DFT results

r²SCAN gives a Si dangling bond (backed by three O) with added F near the interface of SiO2 on Si0.75Ge0.25(001) strained to Si (3.6 Å into the amorphous SiO2 from interface 2) (remark: one site in one model; the site was built around H, so may be tight; a lower structure may be missing; not checked against measurements) an energy gain on capture of a free F atom (positive if bound) without change of the charge state 0 of 7.04 eV, an E_bind(F) (relative to the isolated atom, εF at the VBM of Si0.75Ge0.25, positive if exothermic) of 7.04 eV, a F binding energy relative to the gas-phase atom (positive when bound, EF midway between the VBM and CBM of Si0.75Ge0.25) of 7.04 eV and an energy cost of removing the bound F as a free atom with EF at the conduction band edge of Si0.75Ge0.25 of 7.04 eV.

r²SCAN predicts that a V_O–F complex near the Al2O3/GaN(0001) interface (depth 1.1 Å in a-Al2O3 from interface 2 with the N face (000-1) of GaN) (remark: one site in one model; not checked against measurements) has an energy gain on capture of a free F atom (positive if bound) without change of the charge state +1 of 7.16 eV.